Calculated properties

compound & space group & system & theory & remark & result \\
\hline
Ga5Al2PAs6 & R3m, rhombohedral & - & GGA-PBEsol & - & C33 146.5 GPa; C44 37.97 GPa; Poisson's ratio ν_H in the Hill approximation 0.250; hardness (Vickers, empirical estimate) 6.518 GPa; longitudinal wave velocity of the polycrystalline aggregate 5.258 km/s; isotropic aggregate V_S 3.034 km/s \\
Y2Fe2CSi2 & C2/m, monoclinic & under 1.5 GPa pressure & GGA-PBEsol & without LO-TO splitting & maximum zone-center phonon frequency (no LO-TO splitting) 885 cm⁻¹ \\
HfTiSe2Te2 & Pm, monoclinic & biaxial ε_∥ = +0.5%, (100) plane & HSE06+D3(BJ) & - & calculated VBM–CBM gap 0.00 eV \\
Au2HgGeS2Te2 & Fmm2, orthorhombic & - & MACE-MPA-0 (machine-learned potential) & without LO-TO splitting & maximum zone-center phonon frequency (no LO-TO splitting) 283 cm⁻¹ \\
Ti2Ge2O7 & C2/m, monoclinic & - & PBEsol+SOC & - & average DOS within approximately ±0.4 eV of the Fermi level 0.419 states/eV per atom; largest local spin magnetic moment μ_spin 0.225 μ_B; maximum on-site orbital magnetic moment (absolute value) 0.003 μ_B \\
Nb2Pd3 & Immm, orthorhombic & - & SevenNet-0 (machine-learned potential) & without LO-TO splitting & maximum zone-center phonon frequency (no LO-TO splitting) 173 cm⁻¹ \\
CaZn2PCl3 & Pm, monoclinic & in the unit cell of CaZn2PBr3 & r²SCAN & - & lowest optical phonon frequency at Γ (imaginary shown as negative) 35.67 cm⁻¹ \\
Ga5NP3As & R3m, rhombohedral & - & MS0 & doubtful: it includes the strain energy of another functional's geometry & ΔE_f -0.26 eV atom⁻¹ \\
YCrO3 (yttrium chromite) & R-3c, rhombohedral & in the unit cell of LaCrO3 & PBEsol+DMFT & - & largest paramagnetic-state d-shell local moment at long times 2.901 μ_B; largest instantaneous d-shell magnetic moment 3.046 μ_B \\
orthorhombic BaSi2 & Pnma & +0.5% uniaxial strain along [001] & PET-OMat-S (machine-learned potential) & - & strain energy E_s 0.096 meV atom⁻¹; uniaxial stress σ (positive in tension) 0.210 GPa \\
Li2InGaTe4 & I-4, tetragonal & - & r²SCAN & - & hole effective mass m_h* harmonically averaged over directions 0.413 m₀; maximum zone-centre phonon frequency ω_max of the modelled cell 321.8 cm⁻¹ \\
GeSc2STe3 & R3m, rhombohedral & biaxial ε_∥ = +1%, (0001) plane & rev-vdW-DF2 & - & average DOS within approximately ±0.2 eV of the Fermi level 0.272 states/eV per atom \\
Mg2SnGeAsP3 & P1, triclinic & - & r²SCAN & - & ε_s 11.1 \\
RbHS (rubidium hydrogen sulfide) & Cmcm, orthorhombic & biaxial ε_∥ = +1%, (001) plane & GGA-PBEsol & - & strain energy E_s 0.339 meV atom⁻¹; avg. in-plane stress (+ = tension) 0.217 GPa \\
HgCdS2 & Cm & on the lattice of HgZnS2 & PET-OMat-S (machine-learned potential) & without LO-TO splitting & maximum zone-center phonon frequency (no LO-TO splitting) 340 cm⁻¹ \\
Cu2HgO4 & I4_1/amd, tetragonal & - & B3LYP+SOC & - & calculated smallest valence-to-conduction band gap at the same k-point 2.811 eV \\
KCo2P2 & I4/mmm, tetragonal & - & HSE & - & atomic volume 17.3 Å³ per atom \\
Sr2Zn3Al & Cm & - & N12 & - & average DOS within approximately ±0.2 eV of the Fermi level 0.553 states/eV per atom \\
Y3MoRu4 & P4/mmm & - & GGA-PBEsol & - & bulk resistivity at room temperature 25.1 micro-ohm cm \\
Mg2Zn3S2SeTe2 & Cm, monoclinic & - & r²SCAN & - & mean bond length at the Zn site for 4-fold coordination 2.494 angstrom; mean bond length at the Mg site for 4-fold coordination 2.618 angstrom \\
TiNbO4 & I-4m2, tetragonal & - & AM05 & - & average DOS within approximately ±0.4 eV of the Fermi level 0.672 states/eV per atom; DOS spin polarization near E_F 38.67 %; largest local spin magnetic moment μ_spin 0.451 μ_B \\
Ca2LiO2Br & R-3m, rhombohedral & - & HSE & - & calculated VBM–CBM gap 4.63 eV \\
MgYSiGe2 & P3m1 & - & MACE-MPA-0 (machine-learned potential) & - & bulk elastic modulus 52 GPa \\
Ni2Ta4S7O5 & Amm2, orthorhombic & - & r²SCAN & doubtful: the cell and its end members may not have kept one structure & mixing energy relative to NiTa2O6 and NiTa2S6 in the P42/mnm structure 107.6 meV atom⁻¹ \\
Cs3KAu2Bi2 & Pm, monoclinic & - & LDA & doubtful: it relaxed to a cell whose proportions differ from the given one's by over 8% & atomic volume 37.4 Å³ per atom \\
K6Au4BrCl & I4/mmm, tetragonal & - & r²SCAN & doubtful & ε_s 8.8 \\
CaAuAl & P4/nmm, tetragonal & - & GGA-PBEsol & - & average DOS within approximately ±0.2 eV of the Fermi level 0.513 states/eV per atom; Drude ħω_p (rms average over x, y and z) 5.388 eV; ab-plane unscreened plasma frequency 6.305 eV; bare c-axis plasma frequency ω_p,c 2.752 eV; direction-averaged ρλ 12.13 10⁻¹⁶ Ω m²; in-plane ρ_0 × λ (⊥ c) 9.058 10⁻¹⁶ Ω m² \\
GaTeCl & P21/m & - & HSE06+D3 & without LO-TO splitting & maximum zone-center phonon frequency (no LO-TO splitting) 402 cm⁻¹ \\
La3ZrO & Pm-3m, cubic & - & r²SCAN & - & average DOS within approximately ±0.2 eV of the Fermi level 0.945 states/eV per atom; Drude ħω_p (rms average over x, y and z) 3.800 eV; direction-averaged ρλ 14.44 10⁻¹⁶ Ω m² \\
NiAuSn & I4/mmm, tetragonal & +0.75% axial strain in the [100] direction & GGA-PBEsol & without LO-TO splitting & maximum zone-center phonon frequency (no LO-TO splitting) 204 cm⁻¹ \\
Mg2HgCd3S3Te3 & P31m, trigonal & - & GGA-PBEsol & - & isotropic aggregate V_S 1.650 km/s; θ_D from elastic constants 180.5 K \\
Ba2SnGeO6 & P2_1, monoclinic & - & vdW-DF2 & - & ΔE_f -2.41 eV atom⁻¹ \\